Crystal, Space group, Case, Functional, Remark, Total spin magnetic moment of the cell [μB], Maximum atom-resolved spin moment [μB]
antifluorite Mg₂Ge, "Fm3̄m, no. 225", "hafnium dopant on a magnesium site (Hf_Mg), 1 of 16 replaced", SCAN, "doubtful: the moment doesn't fit the electron count, so bands are partly filled on this k-mesh", 1.736, 0.545